Simulation summary

With PET-MAD-S 1.6+D3(BJ) (machine-learned potential), we obtain for InN4ScY2 [Cmmm, No. 65] an enthalpy of formation of -1.6 eV per atom. With WC, we obtain for Hf3TaP [Pm-3m] an electronic DOS in a window of about ±0.2 eV centered on the Fermi energy of 0.706 states/eV per atom.